Calculated properties

amorphous InGaZnO_x (In/Ga/Zn molar ratio 5/1/6), O atom (bonded to 3 In and 1 Zn; 2.50 Å from the defect) at an O vacancy with one H 2.0 Å away (charge -1; as H on metal; the missing O was bonded to 1 In, 1 Ga and 1 Zn; the metals nearest to the vacant site are Zn at 1.6 Å, Ga at 1.7 Å, In at 2.3 Å, Zn at 3.4 Å and In at 3.4 Å)
functional: DFT-r2SCAN
remark: such values missed their lab check; a learned potential made the glass; it may ionize in a larger cell; metals trap two of the electrons, and in HSE06 such forms are almost never as stable as charge +1
¹⁷O quadrupole coupling constant (C_Q): -1.49 MHz
electric field gradient asymmetry parameter: 0.39

theta-Al2O3 (C2/m), Hf on Al's site next to Hf on Al's site, charge +1, spin 1/2, on the Al site with 6 O at a mean 1.93 Å and the Al site with 6 O at a mean 1.93 Å, about Cs symmetry, nucleus: Al with 4 O at 1.74 to 1.75 Å, 3.31 Å from the atom with the most spin
functional: DFT-HSE06
aluminum-27 nuclear quadrupole coupling eQV_zz/h: 3.49 MHz
asymmetry parameter η: 0.06
net spin within the atom's Voronoi cell: 0.003 electrons
s contribution to the site's PAW-sphere spin magnetisation: 0.001 electrons
p-projected spin magnetization within the atom's PAW sphere: 0.001 electrons
Nd↑ − Nd↓ in the atom's PAW sphere: 0.001 electrons

first transition state for Ti-O bond cleavage by F⁻ in the TiO₂ cluster model Ti(OH)F₂-OTi(OH)₃ in water, 3 further explicit waters, etchant at 1 mol/L, a path on which the metal first binds the new group; at this point: Ti-F forms and H transfer
functional: ωB97M-V/SMD//B3LYP-D4
WBI(Ti–O_leaving): 0.59
IAO atomic charge at the Ti centre: 1.46 e
IAO-derived partial atomic charge on the O being displaced: -0.75 e

(0001) surface of β-Si₃N₄ terminated by NH₂ (6.0 nm⁻²) and NH (6.0 nm⁻²), etch step (*N)2(*NH)Si(CH3) + HF(g) → (*N)2(*NH)SiF + CH4(g) (HF replacing CH3), simulation box with 1.50 nm² in-plane area
functional: HSE06-D3(BJ)//r2SCAN+rVV10 with a ωB97M-V cluster correction
remark: r2SCAN+rVV10 missed its lab check on barriers; a higher saddle may lie on the way
barrier height ΔE‡ above the adsorbed pre-reaction complex: 2.31 eV
barrier height relative to the separated reactants: 1.58 eV
reverse activation energy relative to the adsorbed products: 3.48 eV

(100) silicon with a 2×1 dimer reconstruction and every dimer atom singly F-terminated, etch step (*Ge)(*Si)(*SiF)SiF + F(g) → (*Ge)(*SiF)SiF2 + *Si• (F• breaking the Si-Si back bond; Ge in place of one of the site's Si neighbours), simulation box with 1.18 nm² in-plane area
functional: HSE06-D3(BJ)//r2SCAN+rVV10
remark: its k-points omit Γ, so the gap may be too wide
calculated Eg of the thin slab before reaction, surface states included: 1.88 eV
highest occupied level of the slab relative to the vacuum level before reaction: -7.10 eV
E_LUMO (slab, before reaction, vs. vacuum): -5.21 eV
calculated electronic band gap of the thin slab model at the end of the step, including surface states, with any evolved gas removed: 1.03 eV
top of the slab's occupied states relative to vacuum at the end of the step, with any evolved gas removed: -6.72 eV
vacuum-referenced energy of the slab's lowest unoccupied state after reaction and desorption of any volatile product: -5.69 eV

Re (P63/mmc), free-standing 2.23 nm thick (0001) film, 10 atomic layers
functional: RPBE on rescaled r2SCAN geometries
remark: not checked against measurements
energy per atom relative to the bulk crystal at 0 K: 0.202 eV atom⁻¹
excess energy per unit nominal surface area at 0 K: 2.42 J/m^2

CH₃CH₂O(ads) on F-precovered Rh(111) with an F areal density of 9.9 × 10^14 cm⁻², slab area 1.01 × 10⁻¹⁴ cm² per cell
functional: RPBE//rev-vdW-DF2
remark: the same calculation in rev-vdW-DF2 missed its lab check on clean surfaces
E_form (ref. CH₄(g), H₂O(g), H₂(g)): 2.45 eV
coverage-induced change in adsorption energy from the clean surface (positive if weaker): 0.12 eV

a regular Si-Si bond with added 2 F near the interface of Si4O5N2 on Si(001), 0.1 Å into the amorphous Si4O5N2 from interface 2
functional: DFT-HSE06
remark: one site in one model; a lower state of another sort isn't counted; not checked against measurements
binding energy (positive if bound) relative to 2 separate atoms of interstitial F 5.3 Å into the Si (Fermi level at the VBM of Si): 1.59 eV
binding energy (positive if bound) relative to 2 separate atoms of interstitial F 5.3 Å into the Si (Fermi level at mid-gap of Si): 2.72 eV
binding energy (positive if bound) relative to 2 separate atoms of interstitial F 5.3 Å into the Si (Fermi level at the CBM of Si): 3.00 eV

Ga₂O₃ in the amorphous state, O atom (bonded to 3 Ga; 3.85 Å from the defect) at an O vacancy holding one H (charge -1; as H on metal; the missing O was bonded to 3 Ga; nearest metals Ga at 1.7 Å, Ga at 1.7 Å, Ga at 2.0 Å, Ga at 3.3 Å and Ga at 3.3 Å)
functional: DFT-r2SCAN
remark: such values missed their lab check; a learned potential made the glass; metals trap two of the electrons
¹⁷O quadrupole coupling constant (C_Q): 5.33 MHz
electric field gradient asymmetry parameter: 0.45

rock-salt magnesium oxide, Li_Mg-V_O complex, charge 0, spin 1/2, about C4v symmetry, nucleus: Mg with 5 O at 2.04 to 2.12 Å, 3.12 Å from the atom with the most spin, mean of 4 alike
functional: DFT-HSE06
remark: the isotropic part lacks core polarization
isotropic part of the ²⁵Mg hyperfine tensor: -13.0 MHz
b(²⁵Mg) = (A∥ − a)/2: -1.47 MHz

the reaction SiH3Cl* → SiH2Cl* + H* on Si-terminated CoSi2(111) precovered with 9.9 Cl per nm², 1.12 nm² cell
functional: harmonic transition-state theory on RPBE//rev-vdW-DF2
remark: the surface itself rearranges; the layer has a lower arrangement that the search missed; the layer rearranges into a higher form than its reference, and a lower one may exist; may include a further rebuilding of the surface; DFT didn't follow the whole path; the reactant is unbound in this method, so this means little
base-10 logarithm of the forward reaction rate constant in s⁻¹ at 200 °C: -11.3
base-10 logarithm of the forward reaction rate constant in s⁻¹ at 300 °C: -7.4
base-10 logarithm of the forward reaction rate constant in s⁻¹ at 400 °C: -4.6

4H-silicon carbide, B_Si-Sc_Si complex, 4H polytype, charge -1, spin 1/2, on the hexagonal site of Si and the quasi-cubic site of Si, about Cs symmetry, nucleus: Sc with 5 C at 2.09 to 2.81 Å, part of the defect, 2.15 Å from the atom with the most spin
functional: PBEsol on HSE06 geometries
remark: not checked against measurements
nuclear quadrupole coupling constant of ⁴⁵Sc: 13.9 MHz